Task: estimate the AM05 result for ordered Sn0.125Ge0.125Si0.75 (space group R3m).
Answer: volume 22.2 Å³/atom

Q: What does r²SCAN give for TiRu2Ir (space group P4/mmm)?
A: The volume is 14.4 Å³/atom.

Q: What does r2SCAN+D3(BJ) give for B2 LiMg (space group Pm-3m)?
A: The volume is 19.6 Å³/atom.

Q: What does MACE-MPA-0 (machine-learned potential) give for CuCdSn2O6 (space group R3)?
A: The volume is 12.6 Å³/atom.

Task: estimate the MACE-MPA-0 (machine-learned potential) result for Ge1 O8 Si2 Zr1 (space group P3) (under 8 GPa pressure).
Answer: volume 15.9 Å³/atom

Q: What does PET-OMat-S (machine-learned potential) give for Hg2 Mg1 N2 (space group I4/mcm)?
A: The volume is 17.7 Å³/atom.

Q: What does PBE+D3(BJ) give for ordered RuCl1.5Br1.5 (space group Pm)?
A: The volume is 24.5 Å³/atom.

Q: What does PET-MAD-S 1.6 (machine-learned potential) give for Ag1 Al1 Cu2 (space group R-3m) (under 16 GPa pressure)?
A: The volume is 12.2 Å³/atom.